Crystal; Case; Functional; Remark; Chromium 3d content of the orbital vacated by vertical electron removal [%]; Carbon 2p content of the orbital vacated by vertical electron removal [%]; Oxygen 2p content of the orbital vacated by vertical electron removal [%]; Root-mean-square radius of the orbital emptied on vertical ionisation [Å]
gaseous Cr(CO)3; name: tricarbonylchromium; ωB97M-V//ωB97X-D3(BJ); a ground state's spin is unsure; 49; 28; 20; 1.9